Bi$_2$MnTiO$_6$ (010) surface (P2$_1$, monoclinic) / r2SCAN+U (remark: perhaps lowered by a distortion) / surface energy 0.74 J/m2